DFT results

Within r²SCAN, praseodymium silver germanide (PrAg2Ge2) [I4/mmm, #139] is found to have a width of hyperbolic range of 0.00 eV and a mean interband ε2 from 800 to 2500 nm of 30.
Hf3SnC2 MAX phase was studied in r²SCAN, where its width of hyperbolic range equals 0.00 eV and its mean interband ε2 from 800 to 2500 nm equals 24.
Within r²SCAN, intermetallic Mg3Pt2Zn4 [P-3m1, #164] is found to have a width of hyperbolic range of 0.00 eV and a mean interband ε2 from 800 to 2500 nm of 35.
intermetallic Sc4RhCu2Al [R-3m, #166] was studied in r²SCAN, where its width of hyperbolic range equals 0.00 eV and its mean interband ε2 from 800 to 2500 nm equals 34.